We ran PET-MAD, in a cluster expansion on structures that the potential relaxed and DFT didn't on Cd5SeTe4 (P3m1, trigonal) (pair: Se Te) and found that its share of antisites at 1000 K by a learned potential's cluster expansion is 80 % and its ordering energy by a learned potential's cluster expansion is -4 meV per atom.

We ran PET-MAD, in a cluster expansion on structures that the potential relaxed and DFT didn't on Ga2Rh2Sr (Fddd, orthorhombic) (pair: Ga Rh) and found that its share of antisites at 1000 K by a learned potential's cluster expansion is 0.0 % and its ordering energy by a learned potential's cluster expansion is 344 meV per atom.